{"formula": "orthorhombic La₂Pd₄ZnHg₃", "sg": "C222", "xc": "r²SCAN+SOC", "remark": "doubtful: it includes the strain energy of another functional's geometry", "ΔE_mix vs. I4/mmm LaPd₂Zn₂ and I4/mmm LaPd₂Hg₂ [meV/atom]": 1.104}